First-principles data

| Formula | System | Method | Remark | Length of the Al atom's shortest bond, to W [Å] | Bader charge of the Al atom [e] |
|---|---|---|---|---|---|
| Al on W's site in a stack of orthorhombic Hf0.5Zr0.5O2 between W(001) electrodes | in the electrode's outer plane at interface 1, at a site bonded to 2 Hf + 8 W, 7.5×10¹³ per cm² | r²SCAN | one site in one model | 2.71 | 0.54 |